DFT results

## O5SiSr3 [P4/ncc], neutral oxygen vacancy, site 16g at 0.09 0.65 0.41, O-rich
DFT-r2SCAN results
unrelaxed formation energy: 6.45 eV
change of net moment: 0.0 μB

## CuO14S2Te2Y2 [P-1], neutral tellurium vacancy, Te-rich
DFT-r2SCAN results
unrelaxed formation energy: 9.13 eV
change of net moment: 0.0 μB

## Li7NbO6 [R3], neutral oxygen vacancy, site 9b at 0.05 0.68 0.1, O-rich
DFT-r2SCAN results
unrelaxed formation energy: 7.02 eV
change of net moment: 0.0 μB

## BiLuO3 [R3c], neutral oxygen vacancy, O-rich
DFT-r2SCAN results
unrelaxed formation energy: 5.20 eV
change of net moment: 0.0 μB

## Au2Zr [I4/mmm], neutral gold vacancy, Au-rich
DFT-r2SCAN results
unrelaxed formation energy: 1.68 eV
change of net moment: 0.1 μB

## Cu3Au-type Pt3V, neutral vanadium vacancy, V-rich
DFT-r2SCAN results
unrelaxed formation energy: 2.10 eV
change of net moment: -3.4 μB

## Gd2O4Zn [C2/m], neutral zinc vacancy, Zn-rich
DFT-r2SCAN results
unrelaxed formation energy: 5.96 eV
change of net moment: 2 μB

## CdZn3Te4 [P-43m], neutral Zn vacancy, Zn-rich
r2SCAN+rVV10 results
unrelaxed formation energy: 2.80 eV
change of net moment: 0.0 μB

## OTi3 [P312], neutral titanium vacancy, site 6l at 0.33 0.01 0.58, Ti-rich
DFT-r2SCAN results
unrelaxed formation energy: 3.18 eV
change of net moment: 0.2 μB

## C4Sc3 [P4/mnc], neutral scandium vacancy, site 16i at 0.1 0.71 0.14, Sc-rich
DFT-r2SCAN results
unrelaxed formation energy: 6.14 eV
change of net moment: 0.0 μB

## La4PdO7 [C2/m], neutral O vacancy, site 4i at 0.37 0 0.3, O-rich
DFT-r2SCAN results
remark: Another defect let the crystal relax to a form that is 3 meV per atom lower, so the crystal is unstable at 0 K
unrelaxed formation energy: 4.52 eV
change of net moment: 0.0 μB

## Y3ScSb2 [Ibam], neutral Sb vacancy, Sb-rich
r2SCAN+rVV10 results
unrelaxed formation energy: 4.75 eV
change of net moment: 1.6 μB

## Se3TeZn4 [R3m], neutral zinc vacancy, site 3a at 0 0 0, Zn-rich
r2SCAN+rVV10 results
unrelaxed formation energy: 2.30 eV
change of net moment: 0.0 μB

## NdO12P4Rb [C2/c], neutral phosphorus vacancy, site 8f at 0.22 0.48 0.44, P-rich
DFT-r2SCAN results
unrelaxed formation energy: 15.80 eV
change of net moment without 4f moments: 1 μB

## TiW [Amm2], neutral W vacancy, site 2b at 0.5 0 0.74, W-rich
DFT-r2SCAN results
unrelaxed formation energy: 3.58 eV
change of net moment: 0.0 μB

## GaO4Ru [P2_1/c], neutral gallium vacancy, Ga-rich
DFT-r2SCAN results
unrelaxed formation energy: 9.03 eV